Pt$_4$CoCu$_5$ (C2/m); EAM (force field) (remark: without LO-TO splitting); highest zone-center phonon frequency: 254 cm-1
Ta3Ag (Cmmm), at 8 GPa; HSE12s; transverse speed of sound in a polycrystal: 1.960 km/s; elastic Debye temperature: 255.0 K
ScTa$_3$ (Fm$\bar{3}$m); sX-LDA; density of states within about 0.2 eV of the Fermi level: 1.312 states/eV per atom; mean Fermi velocity: 4.709 10⁵ m/s
HfZr$_2$VN$_4$ (Cm), [100] axis strained uniaxially by +1.5%; r²SCAN; net magnetic moment: 0.00 μB/atom
Cs$_3$Rb$_2$AuBiSb (R3m); HSE; theoretical band gap: 1.17 eV
Sr$_2$FeAsO$_6$ (I4/m), nonmagnetic calculation; GGA-PBEsol; energy relative to the ferromagnetic start: 1161 meV per Fe atom
TeS$_3$O$_8$ (C2); GGA-PBEsol; hole mass (harmonic mean over directions): 3.392 m_e
ScBiS$_3$ (R3c), (0001) biaxial strain, ε = -1%; HSE; theoretical smallest direct gap: 2.438 eV; energy relative to the unstrained cell: 1.825 meV/atom; mean in-plane stress, positive in tension: -1.124 GPa
TaNbW2 (Pmmm), +1.5% biaxial strain in the (001) plane; PBEsol+DMFT; largest lasting moment of a d shell in the paramagnet: 0.047 μB; largest instantaneous moment of a d shell: 1.708 μB; mass enhancement of the quasiparticles: 1.025
Ni$_2$Au$_3$CuSn$_6$ (P$\bar{3}$1m), (0001) biaxial strain, ε = +1%; GGA-PBEsol (remark: doubtful: the average over energy may be far from the value at the Fermi level itself, and can even change the other way); density of states within about 0.4 eV of the Fermi level: 0.417 states/eV per atom
S (P3$_2$21), (11$\bar{2}$0) biaxial strain, ε = +4.5%; rev-vdW-DF2 (remark: doubtful: it relaxed to a cell whose proportions differ from the given one's by over 8%); mean electron effective mass: 0.52 m_e
LaIr$_2$GeSi (I4mm); PET-OMat-S (machine-learned potential); bulk modulus: 134 GPa
Pb4SnSe5 (R-3m); HSE; theoretical smallest direct gap: 0.564 eV
Cr$_4$Mg (I4/m); PET-OMat-S (machine-learned potential); elastic constant C44: 26.68 GPa; Poisson's ratio (Hill average): 0.365; longitudinal speed of sound in a polycrystal: 5.850 km/s; transverse speed of sound in a polycrystal: 2.698 km/s; elastic Debye temperature: 388.1 K
Mn$_2$NiGa$_3$ (P4/mmm); GGA-PBEsol; theoretical band gap: 0.00 eV
SiSSe (P21/c), +2% uniaxial strain along [001], other dimensions held; rev-vdW-DF2; median energy of the optical transitions: 5.931 eV; energy relative to the unstrained cell: 1.705 meV/atom; uniaxial stress, positive in tension: 1.193 GPa